Computed values

Crystal	Case	Method	Remark	Result
(111) face of bare copper	ordered monolayer of the carboxylic acid C19H38O2 (R-COOH → RCOO* + ½ H2, R = octadecyl), 3.64 molecules per nm², 1 per cell	optB88-vdW on rev-vdW-DF2 geometries	not checked against measurements	per-molecule reaction energy ΔE_r (from the uncoated surface and gaseous reactant, ΔE_r < 0 favorable) -2.73 eV
pristine (111) face of Cu2O	ordered monolayer of the sulfonic acid C10H5F17O3S (R-SO3H → RSO3* + H*, R = 1H,1H,2H,2H-perfluorodecyl, H* on a surface anion), 1.61 molecules per nm², 1 per cell	BEEF-vdW on rev-vdW-DF2 geometries	not checked against measurements; a non-stoichiometric surface may be more stable; includes a rearrangement of the surface	per-molecule reaction energy ΔE_r (from the uncoated surface and gaseous reactant, ΔE_r < 0 favorable) -2.58 eV
pristine (100) face of TiN	ordered monolayer of the thiol C6H6S (R-SH → RS* + ½ H2, R = phenyl), 3.2 molecules per nm², 2 per cell	rev-vdW-DF2	not checked against measurements	per-molecule reaction energy ΔE_r (from the uncoated surface and gaseous reactant, ΔE_r < 0 favorable) -1.66 eV; monolayer formation energy per unit area from the uncoated surface and the gas (negative if favourable) -5.3 eV/nm²; work function of the surface without the monolayer 3.18 eV
(110) face of bare tungsten	ordered monolayer of the alkyne C14H26 (R-C≡CH → RCC* + ½ H2, R = dodecyl), 4.72 molecules per nm², 1 per cell	optB88-vdW on rev-vdW-DF2 geometries	not checked against measurements	per-molecule reaction energy ΔE_r (from the uncoated surface and gaseous reactant, ΔE_r < 0 favorable) -4.82 eV